Calculated properties

crystal; case; functional; remark; mean Cl-Pd ICOHP for added Cl bonded to 2 Pd [eV]; ICOBI bond index of the Cl–Pd bonds, averaged over added Cl with Pd coordination number 2
initially clean Pd(100) after adsorption of 9.9 Cl atoms per nm²; simulation cell with a 1.21 nm² cross-section parallel to the surface; r2SCAN+rVV10; "from a provisional projection; its electronic state is in doubt; r2SCAN+rVV10's magnetism here may be an artefact"; -1.90; 0.30